Computed values

r²SCAN run on RaTiO3 (Cmc21) finished: calculated band gap = 4.2 eV
HSE06 run on KMg2Zn2As3 (R-3m) finished: calculated band gap = 1.5 eV
r²SCAN+U run on LiFe2F6 (Cmmm) finished: calculated band gap = 0.8 eV
r²SCAN run on MnFe2NiB2 (Fmm2) finished: calculated band gap = 0.0 eV